Relaxed structures from a DFT study of a Ga vacancy near the interface of Al2O3 on Ga-terminated GaAs(001)

They can include metastable forms and reference structures, such as a clean host or a free molecule. Learned potentials proposed many of the starting structures, and made any amorphous part.

A periodic cell (Al56As48Ga55H2O95, net moment 1 μB), relaxed in r2SCAN:
256
Lattice="11.3358 0 0 0 11.3358 0 -0.0466 0.1965 31.2178" pbc="T T T"
Ga 8.659 8.692 0.165
Ga 2.567 8.814 0.239
Ga 8.156 2.737 0.267
O 1.723 4.08 0.259
Ga 5.787 5.497 0.328
Ga 0.125 11.248 0.318
Ga 5.26 0.463 0.499
Ga 2.854 2.898 0.993
As 9.809 4.285 1.387
As 1.252 7.145 1.481
As 7.056 7.259 1.49
As 4.093 10.047 1.713
As 9.887 10.052 1.745
As 1.329 1.324 1.922
As 6.958 1.453 1.883
As 4.362 4.436 1.962
Ga 8.452 5.732 2.921
Ga 11.212 2.958 2.997
Ga 2.687 5.835 3.048
Ga 5.601 8.595 3.012
Ga 11.286 8.527 3.062
Ga 8.44 0.034 3.205
Ga 5.692 2.958 3.339
Ga 2.775 11.338 3.307
As 9.837 1.555 4.515
As 1.318 4.337 4.457
As 9.837 7.114 4.453
As 4.154 7.219 4.474
As 6.988 9.951 4.539
As 4.197 1.497 4.622
As 7.13 4.423 4.576
As 1.314 9.912 4.594
Ga 11.247 0.088 5.927
Ga 11.261 5.74 5.914
Ga 5.581 5.791 5.91
Ga 8.427 8.524 5.926
Ga 5.614 0.064 6.002
Ga 2.727 2.932 5.953
Ga 8.465 2.94 5.991
Ga 2.776 8.566 5.999
As 4.186 4.349 7.33
As 9.833 9.99 7.323
As 1.33 1.48 7.367
As 7.035 1.513 7.378
As 9.874 4.34 7.388
As 1.337 7.139 7.358
As 6.987 7.16 7.378
As 4.183 9.996 7.397
Ga 8.441 0.059 8.781
Ga 5.574 2.918 8.789
Ga 11.267 2.898 8.8
Ga 8.416 5.742 8.793
Ga 2.808 5.788 8.79
Ga 11.3 8.624 8.785
Ga 2.734 11.371 8.839
Ga 5.556 8.562 8.851
As 1.372 4.329 10.139
As 4.193 1.472 10.197
As 9.865 1.455 10.208
As 6.992 4.337 10.214
As 9.838 7.188 10.158
As 7.014 10.017 10.19
As 4.061 7.258 10.271
As 1.418 9.892 10.276
Ga 11.288 5.759 11.52
Ga 2.748 2.9 11.564
Ga 5.554 5.842 11.628
Ga 8.425 8.597 11.599
Ga 8.397 2.852 11.657
Ga 0.003 11.378 11.664
Ga 5.564 11.35 11.686
As 4.15 4.337 12.942
As 9.894 4.311 12.915
As 4.079 9.869 12.87
As 1.293 7.087 13.042
As 6.968 7.27 13.041
As 9.868 9.976 13.041
As 6.982 1.444 13.092
As 1.399 1.51 13.052
Ga 8.484 5.773 14.239
Ga 2.985 0.103 14.38
Ga 5.493 2.942 14.405
Ga 11.292 2.978 14.434
Ga 2.796 5.714 14.437
Ga -0.007 8.614 14.486
Ga 5.486 8.717 14.527
Ga 8.429 11.319 14.501
As 6.992 4.45 15.565
As 9.879 1.494 15.789
As 9.845 7.054 15.804
As 1.607 9.984 15.758
As 1.367 4.32 15.943
As 4.023 7.217 15.861
As 4.121 1.636 15.978
As 7.075 9.958 16.074
Ga 8.226 2.9 16.884
Ga 0.239 0.198 16.965
Ga 5.625 5.839 17.031
Ga 5.819 0.404 17.22
Ga 0.166 5.981 17.314
Ga 8.211 8.039 17.335
Ga 2.398 2.72 17.597
Ga 2.655 8.576 17.664
O 6.999 1.788 17.881
O 6.676 7.162 17.947
O 0.909 7.68 17.896
H 5.026 4.782 18.029
O 1.295 1.243 18.184
O 8.709 3.704 18.448
O 11.173 10.414 18.417
O 4.317 8.393 18.641
O 4.791 11.233 18.687
Al 11.113 8.706 18.803
O 11.258 5.089 18.918
O 9.435 8.009 18.853
O 2.832 3.889 18.995
O 2.318 9.985 19.213
Al 7.546 2.439 19.495
Al 5.825 7.623 19.534
Al 1.122 11.296 19.55
Al 10.032 3.881 19.671
Al 4.018 9.752 19.781
Al 5.212 0.791 20.105
O 6.39 3.784 20.075
Al 4.389 4.049 20.079
Al 1.389 4.755 20.117
O 4.928 6.064 20.222
O 6.924 0.76 20.314
O 9.135 2.313 20.305
O 0.344 3.173 20.342
O 1.886 6.603 20.277
O 7.348 6.915 20.398
O 6.077 9.309 20.434
Al 8.889 7.692 20.574
O -0.014 8.602 20.583
O 4.356 2.234 20.692
Al 7.236 5.204 20.804
O 10.9 11.287 20.767
O 9.05 4.916 20.857
O 1.86 0.887 21
Al 3.47 6.702 21.034
O 8.742 9.371 21.109
O 3.831 8.452 21.161
Al 7.336 10.504 21.198
O 4.285 11.018 21.183
O 3.084 4.656 21.268
Al 9.741 1.131 21.35
Al 0.58 7.078 21.405
Al 10.411 9.806 21.586
Al 0.902 2.214 21.664
O 0.317 5.295 21.652
Al 3.392 1.187 21.823
O 9.893 7.139 22.047
O 8.571 0.249 22.226
Al 5.021 9.283 22.242
Al 9.997 5.264 22.39
O 6.762 5.21 22.523
O 10.773 1.849 22.618
O 2.168 2.744 22.816
O 6.473 10.334 22.84
O 3.546 6.554 22.909
Al 2.978 4.486 23.026
O 1.055 7.686 23.017
O 6.037 7.876 23.029
O 6.676 2.112 23.26
O 9.025 3.856 23.312
Al 5.391 6.189 23.319
O 10.754 9.694 23.322
O 3.988 0.852 23.463
Al 7.234 3.798 23.505
O 4.629 4.372 23.613
O 3.726 9.408 23.606
Al 7.66 0.349 23.753
Al 10.651 7.622 23.824
Al 2.651 7.92 23.792
Al 9.845 2.457 24.002
O 10.637 5.826 24.027
Al 7.137 8.861 24.084
O 1.491 0.693 24.282
Al 5.338 1.622 24.275
Al 0.378 10.673 24.473
Al 3.079 10.896 24.462
Al 1.541 2.575 24.613
O 2.03 4.444 24.558
O 8.246 10.191 24.568
O 8.77 7.809 24.681
O 8.762 1.396 24.841
O 11.16 3.085 24.962
O 1.759 9.693 25.02
O 5.295 6.286 25.075
O 6.421 0.499 25.212
O 6.814 4.212 25.154
Al 5.002 4.455 25.402
Al 10.869 4.805 25.401
O 4.68 2.648 25.52
O 2.326 7.184 25.47
Al 9.478 9.383 25.506
O 11.016 8.171 25.571
O 6.11 8.956 25.62
O 10.605 10.779 25.827
O 3.984 11.393 25.946
Al 2.244 5.462 26.017
Al 1.332 8.463 26.232
O 9.388 5.127 26.332
Al 5.849 7.334 26.339
Al 7.791 1.151 26.42
O 2.029 2.307 26.377
Al 5.645 10.523 26.374
Al 8.959 7.096 26.501
Al 3.704 1.731 26.608
O 3.754 4.864 26.648
Al 7.6 4.568 26.71
O 0.625 5.234 26.74
O 7.335 6.503 26.816
O 7.922 2.782 27.043
O 8.869 8.909 27.098
O 4.609 7.23 27.586
Al 10.538 11.088 27.556
O 6.678 11.492 27.616
O 9.074 0.684 27.805
Al 0.863 2.298 27.775
O 6.051 4.524 27.801
O 2.085 9.012 27.757
O 4.828 9.833 27.853
O 0.701 0.553 28.022
O 10.674 3.16 27.992
O 9.944 6.914 27.995
Al 10.402 5.172 28.101
O 4.35 1.678 28.225
Al 4.51 5.533 28.264
Al 9.014 2.652 28.433
Al 3.743 8.533 28.394
O 11.005 9.697 28.512
O 8.632 4.512 28.757
Al 9.653 8.545 28.766
Al 4.83 11.312 28.775
Al 1.422 10.349 28.92
O 1.857 2.833 29.127
O 3.044 5.368 29.133
Al 7.69 11.452 29.221
Al 6.953 4.858 29.293
O 3.021 11.287 29.296
Al 3.134 1.715 29.541
O 0.102 5.345 29.584
O 5.69 6.037 29.734
O 8.421 9.837 29.715
Al 1.714 4.57 29.801
O 8.283 1.844 29.882
O 3.508 8.472 30.074
O 6.007 11.446 30.091
H 10.77 0.952 30.401
O 9.78 7.72 30.472
O 1.169 10.136 30.706
O 6.895 4.215 30.926
O 3.935 1.965 31.066
Ga 10.854 6.255 31.141

A periodic cell (Al56As48Ga55H2O95, charge -1, net moment 2 μB), relaxed in r2SCAN:
256
Lattice="11.3358 0 0 0 11.3358 0 -0.0466 0.1965 31.2178" pbc="T T T"
Ga 8.665 8.696 0.169
Ga 2.571 8.82 0.242
Ga 8.162 2.742 0.274
O 1.731 4.082 0.251
Ga 5.793 5.503 0.335
Ga 0.13 11.255 0.324
Ga 5.264 0.469 0.501
Ga 2.86 2.904 0.996
As 9.815 4.289 1.395
As 1.259 7.15 1.485
As 7.064 7.264 1.496
As 4.1 10.052 1.716
As 9.893 10.057 1.748
As 1.336 1.331 1.926
As 6.962 1.456 1.887
As 4.367 4.441 1.966
Ga 8.459 5.738 2.937
Ga 11.219 2.961 3.014
Ga 5.607 8.6 3.024
Ga 2.695 5.843 3.06
Ga 11.294 8.533 3.07
Ga 8.447 0.038 3.216
Ga 5.697 2.963 3.349
Ga 2.78 11.343 3.316
As 9.845 1.556 4.525
As 1.326 4.345 4.467
As 9.848 7.12 4.463
As 4.161 7.225 4.484
As 6.997 9.953 4.549
As 4.202 1.504 4.631
As 7.132 4.43 4.586
As 1.322 9.917 4.602
Ga 11.258 0.09 5.943
Ga 11.271 5.747 5.933
Ga 5.587 5.799 5.927
Ga 8.439 8.529 5.94
Ga 5.619 0.068 6.013
Ga 2.735 2.942 5.968
Ga 8.472 2.946 6
Ga 2.781 8.571 6.012
As 4.186 4.365 7.349
As 9.851 9.988 7.341
As 1.339 1.489 7.378
As 7.04 1.517 7.382
As 9.881 4.345 7.396
As 1.347 7.149 7.381
As 6.999 7.167 7.389
As 4.188 10 7.408
Ga 2.755 0.059 8.841
Ga 8.453 0.068 8.781
Ga 5.584 2.926 8.791
Ga 11.273 2.91 8.812
Ga 8.43 5.746 8.806
Ga 2.79 5.779 8.821
Ga 11.293 8.605 8.817
Ga 5.583 8.583 8.852
As 4.204 1.486 10.204
As 9.861 1.468 10.213
As 1.354 4.339 10.174
As 7.006 4.331 10.22
As 9.85 7.169 10.192
As 7.033 10.029 10.196
As 4.126 7.229 10.27
As 1.39 9.957 10.277
Ga 2.75 2.908 11.568
Ga -0.008 5.797 11.622
Ga 5.581 5.808 11.632
Ga 8.436 8.599 11.603
Ga 8.403 2.858 11.653
Ga 5.595 11.377 11.676
Ga 11.308 11.404 11.671
As 9.892 4.308 12.92
As 1.452 7.244 12.875
As 4.122 9.909 12.873
As 4.138 4.343 12.955
As 6.983 7.255 13.044
As 1.387 1.523 13.058
As 6.993 1.456 13.104
As 9.877 9.963 13.054
Ga 8.487 5.761 14.24
Ga 2.945 0.095 14.359
Ga 5.479 2.942 14.401
Ga 11.279 2.98 14.435
Ga 2.714 5.757 14.36
Ga 0.041 8.538 14.413
Ga 5.487 8.673 14.508
Ga 8.432 11.306 14.494
As 6.987 4.439 15.571
As 1.59 9.966 15.746
As 9.872 1.483 15.794
As 9.849 7.051 15.795
As 4.013 7.177 15.838
As 1.364 4.325 15.931
As 4.11 1.622 15.965
As 7.066 9.947 16.061
Ga 8.216 2.884 16.876
Ga 0.234 0.181 16.951
Ga 5.619 5.826 17.025
Ga 5.804 0.389 17.2
Ga 0.156 5.97 17.297
Ga 8.216 8.025 17.316
Ga 2.38 2.72 17.571
Ga 2.676 8.528 17.587
O 6.98 1.778 17.885
O 6.673 7.159 17.942
O 0.921 7.663 17.889
H 5.024 4.781 18.049
O 1.281 1.244 18.178
O 8.698 3.687 18.449
O 11.158 10.412 18.415
O 4.306 8.382 18.642
O 4.785 11.206 18.677
O 9.446 8.007 18.845
Al 11.132 8.701 18.788
O 11.249 5.084 18.916
O 2.818 3.877 18.992
O 2.291 9.989 19.224
Al 7.542 2.436 19.488
Al 5.83 7.626 19.523
Al 1.112 11.301 19.537
Al 10.023 3.877 19.666
Al 3.974 9.741 19.765
Al 5.215 0.767 20.085
O 6.385 3.779 20.08
Al 4.387 4.032 20.059
Al 1.384 4.746 20.099
O 4.945 6.072 20.229
O 6.924 0.745 20.314
O 9.125 2.312 20.315
O 0.333 3.168 20.344
O 1.888 6.588 20.272
O 7.358 6.917 20.391
O 6.081 9.296 20.45
Al 8.899 7.693 20.558
O -0.012 8.592 20.577
O 4.359 2.215 20.672
Al 7.226 5.209 20.796
O 10.899 11.288 20.768
O 9.044 4.913 20.856
O 1.856 0.89 21.002
Al 3.475 6.696 21.021
O 8.748 9.37 21.108
O 3.812 8.45 21.161
Al 7.34 10.497 21.197
O 4.285 11.003 21.176
O 3.101 4.65 21.261
Al 9.739 1.129 21.351
Al 0.585 7.071 21.397
Al 10.419 9.8 21.575
Al 0.901 2.215 21.665
O 0.319 5.291 21.653
Al 3.398 1.171 21.801
O 9.894 7.138 22.045
O 8.57 0.248 22.229
Al 5.019 9.286 22.218
Al 9.997 5.265 22.383
O 6.762 5.214 22.521
O 10.771 1.846 22.622
O 2.157 2.757 22.819
O 6.473 10.333 22.842
O 3.544 6.548 22.904
Al 2.977 4.489 23.018
O 1.056 7.685 23.011
O 6.031 7.879 23.027
O 6.676 2.116 23.258
O 9.024 3.859 23.314
Al 5.39 6.191 23.309
O 10.754 9.695 23.316
O 3.985 0.857 23.451
Al 7.234 3.802 23.5
O 4.628 4.369 23.61
O 3.726 9.412 23.598
Al 7.657 0.352 23.751
Al 10.652 7.623 23.815
Al 2.656 7.92 23.777
Al 9.844 2.46 24
O 10.635 5.828 24.025
Al 7.128 8.872 24.075
O 1.49 0.699 24.279
Al 5.334 1.628 24.266
Al 0.376 10.679 24.465
Al 3.077 10.899 24.452
Al 1.54 2.582 24.607
O 2.032 4.452 24.557
O 8.241 10.196 24.571
O 8.769 7.813 24.679
O 8.76 1.4 24.841
O 11.158 3.089 24.963
O 1.757 9.701 25.016
O 5.294 6.287 25.068
O 6.416 0.505 25.209
O 6.813 4.213 25.152
Al 5 4.458 25.394
Al 10.869 4.81 25.398
O 4.677 2.65 25.516
O 2.33 7.191 25.463
Al 9.477 9.385 25.5
O 11.017 8.173 25.566
O 6.106 8.961 25.617
O 10.605 10.781 25.822
O 3.981 11.397 25.938
Al 2.246 5.469 26.013
Al 1.333 8.469 26.222
O 9.388 5.13 26.332
Al 5.848 7.337 26.331
Al 7.79 1.155 26.417
O 2.028 2.311 26.373
Al 5.643 10.529 26.369
Al 8.959 7.1 26.496
Al 3.701 1.732 26.603
O 3.757 4.87 26.646
Al 7.599 4.572 26.708
O 0.626 5.24 26.737
O 7.334 6.507 26.811
O 7.921 2.785 27.043
O 8.872 8.914 27.096
O 4.613 7.235 27.584
Al 10.538 11.089 27.551
O 6.679 11.495 27.613
O 9.075 0.687 27.802
Al 0.863 2.302 27.77
O 6.053 4.529 27.803
O 2.084 9.017 27.751
O 4.826 9.84 27.849
O 0.7 0.557 28.018
O 10.674 3.164 27.991
O 9.941 6.918 27.993
Al 10.401 5.177 28.101
O 4.349 1.682 28.22
Al 4.513 5.539 28.262
Al 9.014 2.656 28.433
Al 3.742 8.538 28.389
O 11.005 9.701 28.509
O 8.633 4.516 28.756
Al 9.653 8.549 28.765
Al 4.83 11.316 28.774
Al 1.421 10.352 28.919
O 1.86 2.84 29.119
O 3.04 5.38 29.122
Al 7.691 11.456 29.22
Al 6.955 4.861 29.296
O 3.02 11.294 29.291
Al 3.135 1.721 29.539
O 0.102 5.349 29.583
O 5.689 6.039 29.736
O 8.422 9.841 29.713
Al 1.715 4.577 29.796
O 8.284 1.847 29.88
O 3.506 8.483 30.068
O 6.008 11.451 30.088
H 10.778 0.956 30.401
O 9.783 7.724 30.469
O 1.172 10.142 30.705
O 6.9 4.219 30.927
O 3.939 1.971 31.061
Ga 10.859 6.259 31.147

A periodic cell (Al56As48Ga55H2O95, charge -2, net moment 1 μB), relaxed in r2SCAN:
256
Lattice="11.3358 0 0 0 11.3358 0 -0.0466 0.1965 31.2178" pbc="T T T"
Ga 8.666 8.702 0.167
Ga 2.573 8.826 0.242
Ga 8.167 2.749 0.271
O 1.724 4.074 0.252
Ga 5.801 5.501 0.332
Ga 0.132 11.26 0.323
Ga 5.27 0.473 0.505
Ga 2.86 2.906 1.002
As 9.819 4.295 1.383
As 1.264 7.155 1.475
As 7.067 7.266 1.487
As 4.102 10.055 1.709
As 9.896 10.061 1.742
As 1.337 1.33 1.925
As 6.969 1.462 1.88
As 4.371 4.444 1.96
Ga 8.464 5.74 2.933
Ga 11.219 2.965 3.008
Ga 5.609 8.602 3.019
Ga 2.699 5.848 3.057
Ga 11.3 8.535 3.066
Ga 8.449 0.042 3.212
Ga 5.7 2.965 3.347
Ga 2.785 11.342 3.315
As 9.855 7.122 4.449
As 9.845 1.562 4.515
As 1.328 4.351 4.452
As 4.168 7.226 4.476
As 6.997 9.956 4.535
As 4.205 1.503 4.62
As 7.139 4.429 4.576
As 1.325 9.918 4.598
Ga 11.257 0.098 5.939
Ga 5.598 5.797 5.924
Ga 11.278 5.752 5.929
Ga 8.444 8.533 5.925
Ga 5.619 0.066 6.009
Ga 2.737 2.946 5.954
Ga 8.476 2.947 6
Ga 2.787 8.569 6.01
As 4.192 4.356 7.331
As 9.846 9.991 7.322
As 1.342 1.502 7.358
As 7.042 1.515 7.377
As 9.887 4.348 7.39
As 1.352 7.146 7.372
As 7.016 7.168 7.371
As 4.193 10 7.399
Ga 8.452 0.062 8.78
Ga 5.582 2.921 8.79
Ga 11.282 2.914 8.811
Ga 2.824 5.786 8.811
Ga 8.441 5.753 8.805
Ga 5.58 8.553 8.84
Ga 11.316 8.645 8.803
Ga 2.719 11.378 8.824
As 4.198 1.462 10.182
As 9.87 1.461 10.207
As 1.371 4.345 10.165
As 7.003 4.339 10.212
As 9.879 7.177 10.174
As 7.029 10.015 10.189
As 4.083 7.279 10.262
As 1.464 9.889 10.275
Ga 2.752 2.885 11.551
Ga 8.408 2.858 11.643
Ga 0.027 5.821 11.625
Ga 5.548 5.838 11.601
Ga 8.456 8.592 11.587
Ga 0.013 11.36 11.623
Ga 5.576 11.353 11.676
As 4.139 4.326 12.931
As 9.909 4.312 12.901
As 1.505 7.267 12.877
As 4.108 9.876 12.888
As 1.391 1.497 13.049
As 6.998 7.246 13.022
As 9.897 9.958 13.041
As 6.985 1.452 13.086
Ga 8.487 5.741 14.232
Ga 2.667 5.702 14.322
Ga 5.478 2.943 14.399
Ga 11.278 2.965 14.418
Ga 0.062 8.511 14.395
Ga 2.967 11.419 14.362
Ga 5.557 8.725 14.474
Ga 8.44 11.313 14.47
As 6.997 4.419 15.589
As 4.126 7.085 15.7
As 9.879 1.473 15.789
As 9.842 7.065 15.769
As 1.616 9.937 15.751
As 1.355 4.309 15.943
As 4.094 1.627 15.973
As 7.098 9.963 16.071
Ga 0.234 0.149 16.941
Ga 8.185 2.826 16.89
Ga 5.675 5.845 17.052
Ga 5.75 0.35 17.203
Ga 0.117 5.977 17.259
Ga 8.289 8.069 17.33
Ga 2.793 8.291 17.343
Ga 2.349 2.693 17.564
O 6.926 1.746 17.906
O 6.681 7.258 17.913
O 1.01 7.611 17.868
H 4.998 4.899 18.119
O 1.246 1.246 18.179
O 11.088 10.441 18.406
O 8.608 3.671 18.461
O 4.205 8.356 18.646
O 4.692 11.114 18.65
O 9.575 8.027 18.802
Al 11.305 8.74 18.787
O 11.173 5.083 18.882
O 2.763 3.793 19.068
O 2.064 9.981 19.41
Al 7.467 2.422 19.51
Al 5.916 7.721 19.528
Al 1.014 11.369 19.568
Al 9.915 3.891 19.679
Al 3.722 9.639 19.789
Al 1.268 4.73 20.013
Al 5.195 0.576 20.076
Al 4.355 3.771 20.086
O 6.282 3.761 20.095
O 6.894 0.688 20.319
O 9.053 2.311 20.338
O 0.257 3.161 20.324
O 5.183 6.237 20.333
O 1.951 6.474 20.299
O 7.481 6.989 20.317
Al 9.025 7.711 20.511
O 6.106 9.3 20.492
O 4.351 2.046 20.647
O -0.001 8.541 20.591
Al 7.039 5.332 20.755
O 10.87 11.302 20.774
O 8.962 4.927 20.856
O 1.809 0.942 21.024
Al 3.579 6.599 21.016
O 8.795 9.378 21.093
O 3.762 8.394 21.189
Al 7.373 10.476 21.221
O 4.209 10.892 21.192
O 3.387 4.646 21.305
Al 9.716 1.146 21.363
Al 0.645 7.039 21.406
O 0.287 5.273 21.615
Al 10.455 9.793 21.571
Al 0.88 2.28 21.678
Al 3.37 1.076 21.794
O 9.906 7.143 22.064
O 8.56 0.252 22.242
Al 5.008 9.276 22.19
Al 9.946 5.279 22.359
O 6.747 5.25 22.525
O 10.755 1.87 22.625
O 2.139 2.828 22.814
O 3.565 6.509 22.937
O 6.468 10.334 22.851
Al 3.055 4.497 23.042
O 1.08 7.668 23.017
O 6.017 7.888 23.047
O 6.675 2.134 23.257
O 9.012 3.876 23.317
Al 5.407 6.199 23.349
O 10.782 9.707 23.311
O 3.984 0.867 23.447
Al 7.219 3.83 23.488
O 3.721 9.411 23.605
O 4.677 4.343 23.689
Al 7.649 0.366 23.756
Al 10.659 7.614 23.803
Al 2.684 7.901 23.762
Al 9.834 2.486 24.007
O 10.645 5.822 24.008
Al 7.115 8.892 24.075
O 1.498 0.726 24.261
Al 5.33 1.66 24.264
Al 0.383 10.707 24.46
Al 3.082 10.901 24.461
Al 1.547 2.614 24.6
O 2.059 4.473 24.567
O 8.242 10.207 24.572
O 8.777 7.822 24.681
O 8.76 1.412 24.843
O 11.164 3.105 24.962
O 1.754 9.741 25.04
O 5.316 6.295 25.107
O 6.412 0.52 25.204
O 6.853 4.232 25.161
Al 10.889 4.827 25.389
Al 5.045 4.46 25.463
O 2.348 7.211 25.465
Al 9.485 9.395 25.486
O 4.713 2.649 25.562
O 11.026 8.175 25.557
O 6.114 8.976 25.632
O 10.606 10.796 25.812
O 3.982 11.404 25.943
Al 2.264 5.489 26.017
Al 1.341 8.484 26.215
O 9.413 5.148 26.33
Al 7.793 1.168 26.414
O 2.036 2.322 26.368
Al 5.872 7.355 26.356
Al 5.648 10.547 26.372
Al 8.982 7.12 26.492
Al 3.704 1.734 26.613
Al 7.635 4.588 26.715
O 3.759 4.882 26.671
O 0.641 5.256 26.735
O 7.361 6.528 26.833
O 7.93 2.795 27.045
O 8.89 8.932 27.091
Al 10.542 11.098 27.542
O 4.624 7.252 27.596
O 6.692 11.505 27.607
O 9.086 0.701 27.799
Al 0.869 2.312 27.763
O 6.055 4.546 27.78
O 2.087 9.023 27.752
O 4.829 9.856 27.852
O 0.706 0.566 28.008
O 10.683 3.176 27.987
O 9.964 6.936 27.989
Al 10.419 5.194 28.09
O 4.35 1.685 28.231
Al 4.512 5.557 28.275
Al 9.025 2.66 28.429
Al 3.744 8.553 28.39
O 11.011 9.715 28.507
O 8.632 4.53 28.734
Al 9.66 8.562 28.764
Al 4.823 11.322 28.788
Al 1.42 10.359 28.919
O 1.865 2.85 29.113
O 3.045 5.396 29.145
Al 7.696 11.465 29.217
Al 6.956 4.865 29.281
O 3.015 11.301 29.296
Al 3.132 1.729 29.546
O 0.108 5.356 29.579
O 5.693 6.04 29.73
O 8.427 9.85 29.707
Al 1.717 4.583 29.801
O 8.291 1.855 29.875
O 3.515 8.499 30.067
O 6.013 11.457 30.087
H 10.788 0.961 30.394
O 9.786 7.734 30.463
O 1.171 10.144 30.701
O 6.903 4.218 30.91
O 3.942 1.975 31.063
Ga 10.861 6.267 31.145
